Simulation summary

Magnesium on the boron site in zinc-blende boron nitride (charge 0, spin 1/2, about C3v symmetry, nucleus: B with 4 N at 1.53 to 1.57 Å, 1.53 Å from the atom with the most spin, mean of 3 alike) was studied in HSE06 (remark: in a test radical the isotropic part was over 25% off the all-electron value), where its isotropic ¹¹B hyperfine coupling constant equals -17.8 MHz and its dipolar hyperfine coupling T of ¹¹B (A∥ = a_iso + 2T) equals 1.63 MHz.